According to DD-PBE0, V_O in low-density a-InGaZnO4 (4.75 g/cm³) (168-atom cell, configuration 7) (remark: a learned potential made the glass; not checked against measurements) has a (+2/0) charge transition level below the conduction band minimum, between the most stable site of each charge state of 0.84 eV.